SrPbNb₂O₆ in P4/mmm, No. 123 by optB86b-vdW → computed electronic band gap 0.00 eV